Simulation summary

hexafluoroacetylacetone (enol) adsorbed on bare hexagonal La2O3(0001), coverage 0.83 per nm², intact | r2SCAN+rVV10 (remark: not checked against measurements) | E_ads (negative for stable adsorption) -2.39 eV
purple plague (Fm-3m), sulfur interstitial, ground-state site, S displaces host Au from its site, 4-fold Al coordination, ejected Au off the lattice | r²SCAN | q_Bader(S) -1.77 e | Bader atomic volume of sulfur 28.1 Å^3